PBE+D3(BJ) gives a nanosheet of monoclinic In3SSe2 (space group Cm) (layer count 1) a mean nearest-neighbor separation of 2.594 angstrom, a thickness excluding van der Waals radii of 5.474 angstrom, a cell length a of 3.966 angstrom and a b-axis length of 20.55 angstrom.
DFT-PBEsol gives a (100)-oriented monoclinic B2Ba2CaO6 surface (space group C2/m) (d_slab = 8.4 Å) a mean nearest-neighbor separation of 1.712 angstrom, a geometric slab thickness excluding atomic radii of 8.035 angstrom and a closest atom–atom distance of 1.354 angstrom.
DFT-PBEsol gives a (001)-oriented rutile-type palladium(II) fluoride surface (space group P4_2/mnm) (d_slab = 5.2 Å) a mean nearest-neighbor separation of 1.980 angstrom, a geometric slab thickness excluding atomic radii of 3.227 angstrom and a closest atom–atom distance of 1.957 angstrom.
DFT-r2SCAN gives a (010)-oriented orthorhombic Si4VW surface (space group Cmmm) (d_slab = 15.6 Å) a mean nearest-neighbor separation of 2.524 angstrom, a geometric slab thickness excluding atomic radii of 14.04 angstrom and a closest atom–atom distance of 2.470 angstrom.